Computed values

r²SCAN+SOC run on Sn2CaSb (space group P4/mmm), neutral antimony-on-tin antisite (SbSn), vs. pure elements, 32 atoms/cell (remark: doubtful: it includes the strain energy of another functional's geometry) finished: E_form = -0.07 eV
r²SCAN run on ZrNi3Ge2 (space group P63/mmc) finished: a-axis lattice constant = 3.958 angstrom, unit cell dimension c = 12.17 angstrom, ρ = 8.296 g cm⁻³, average nearest-neighbour interatomic distance = 2.431 angstrom, min. internuclear distance = 2.292 angstrom
GFN1-xTB (tight binding) run on Ge2SiC (space group Pm), neutral missing germanium atom (VGe) (site 2 of 6), 24-atom supercell finished: DOS near EF (about ±0.4 eV) = 0.228 states/eV per atom
PBEsol run on InCu6Si (space group Pmm2), neutral missing copper atom (VCu) (site 1 of 4), vs. pure elements, 32 atoms/cell finished: E_form = 0.82 eV